Formula  Space group  System  Theory  Result
HfAlIr2  Fm-3m, No. 225  -  HSE03  calculated energy band gap 0.00 eV
Li3ScBi2  P-3m1  -  PBEsol  calculated energy band gap 0.00 eV
GaYB6N8  Pmm2, No. 25  at p = 1 GPa  LDA  electronic DOS in a window of about ±0.4 eV centered on the Fermi energy 0.113 states/eV per atom
TaW4Co4  I4/mmm, No. 139  -  r²SCAN  theoretical density 15.71 g/cm³; average nearest-neighbor distance 2.568 Å; lattice parameter a 8.364 Å; c-axis lattice parameter 3.481 Å; average distance from the Co site to its 8 nearest neighbors 2.592 Å